r2SCAN on HSE06 geometries gives the Cl_O-Mg_Zr complex in monoclinic ZrO₂ (P2₁/c) (charge -2, spin 1/2, on the O site with 3 Zr at a mean 2.09 Å, about C1 symmetry, nucleus: Zr with 7 O at 2.04 to 2.30 Å, 5.63 Å from the atom with the most spin) (remark: not checked against measurements) a quadrupole coupling eQVzz/h of ⁹¹Zr of -24.5 MHz.